Computed values

## a Si dangling bond (backed by three Si) near the interface of HfO2 on Si(001), 0.6 Å into the Si from interface 1, the upper (001) face of Si against HfO2, total charge -1, reaction: Si-H → H in one of that atom's back bonds
r2SCAN + transition-state theory with a kT/h prefactor results
remark: one path at one site in one model; a carrier stays in the bands, so the reacting atoms have another charge; the same calculation in HSE06 missed its lab check
log10 of the zero-point-corrected forward rate per second (at 125 °C): -4.4
log10 of the zero-point-corrected forward rate per second (at 400 °C): 2.9